Calculations on ordered CuInTe₀.₂₅Se₀.₇₅S (P1) with B3LYP+SOC (remark: doubtful: the k-mesh, or the interpolation on it, may be too coarse) yield an excess enthalpy over a mechanical mixture of P1 CuInSeS and P1 CuInTeS of 7.524 meV/atom.